Simulation summary

Task: estimate the r2SCAN molecular dynamics result for a recoiling Si atom in silicon carbide [P63mc, No. 186] (polytype 4H, PKA site: one of the inequivalent sites, coordination: 4 C, cell: 192 atoms, 0 K, recoil angle: ~3° to [10-10] and 17° to a bonded neighbor's direction, impact parameter: 0.5 Å to C at 1.8 Å along the recoil axis, recoil energy: 27.1 eV, one trajectory).
Answer: number of surviving C vacancies 1, number of surviving Si vacancies 0.00, number of displaced atoms remaining (interstitial, off-site or antisite) 2, like-atom replacement count 0.00 and final distance of the primary recoil atom from its original lattice site 0.2 angstrom